Simulation summary

We ran PBE+D3(BJ) on HfSe4V [#10] and found that its shortest bond length from Hf to its first coordination sphere is 2.632 angstrom and its longest Hf–neighbour distance in the first coordination sphere is 2.634 angstrom.
When HfO4Ti [#4] is calculated with PBEsol, the shortest bond length from Hf to its first coordination sphere is 2.030 angstrom and the longest Hf–neighbour distance in the first coordination sphere is 2.202 angstrom.
We ran PBEsol on HfN3Zr2 [#12] and found that its shortest bond length from Hf to its first coordination sphere is 2.238 angstrom and its longest Hf–neighbour distance in the first coordination sphere is 2.242 angstrom.
When HfN4Nb2Ti [#10] is calculated with PBEsol, the shortest bond length from Hf to its first coordination sphere is 2.179 angstrom and the longest Hf–neighbour distance in the first coordination sphere is 2.180 angstrom.
When HfO8Zr3 [#121] (+0.75% isotropic strain within the (001) plane) is calculated with PBE (remark: doubtful), the shortest bond length from Hf to its first coordination sphere is 2.087 angstrom and the longest Hf–neighbour distance in the first coordination sphere is 2.087 angstrom.
When Hf2N3V [#10] is calculated with PBEsol, the shortest bond length from Hf to its first coordination sphere is 2.112 angstrom and the longest Hf–neighbour distance in the first coordination sphere is 2.267 angstrom.
We ran PBE on Li2HfMoO6 [C2] and found that its shortest bond length from Hf to its first coordination sphere is 2.038 angstrom and its longest Hf–neighbour distance in the first coordination sphere is 2.121 angstrom.
We ran r2SCAN on HfTi2IrSi4 [Pm] and found that its shortest bond length from Hf to its first coordination sphere is 2.634 angstrom and its longest Hf–neighbour distance in the first coordination sphere is 2.804 angstrom.
When Hf2NaO6Sc [#25] is calculated with PBEsol (remark: doubtful), the shortest bond length from Hf to its first coordination sphere is 1.970 angstrom.
When Hf2Se10Zr3 [#12] is calculated with PBE, the shortest bond length from Hf to its first coordination sphere is 2.660 angstrom and the longest Hf–neighbour distance in the first coordination sphere is 2.939 angstrom.
When HfS2Se2Sn [#10] is calculated with PBE+D3(BJ), the shortest bond length from Hf to its first coordination sphere is 2.546 angstrom and the longest Hf–neighbour distance in the first coordination sphere is 2.721 angstrom.
When HfO8Sn3 [#10] is calculated with PBEsol, the shortest bond length from Hf to its first coordination sphere is 2.070 angstrom and the longest Hf–neighbour distance in the first coordination sphere is 2.079 angstrom.
When Hf3N6TaTi2 [#12] is calculated with r2SCAN, the shortest bond length from Hf to its first coordination sphere is 2.203 angstrom and the longest Hf–neighbour distance in the first coordination sphere is 2.212 angstrom.
When HfLa2O6Sr [#14] is calculated with LDA, the shortest bond length from Hf to its first coordination sphere is 2.042 angstrom and the longest Hf–neighbour distance in the first coordination sphere is 2.091 angstrom.
When HfO5W [#6] is calculated with r2SCAN, the shortest bond length from Hf to its first coordination sphere is 1.965 angstrom and the longest Hf–neighbour distance in the first coordination sphere is 2.169 angstrom.
We ran PBEsol on Hf2TiVO8 [P2] and found that its shortest bond length from Hf to its first coordination sphere is 2.033 angstrom and its longest Hf–neighbour distance in the first coordination sphere is 2.092 angstrom.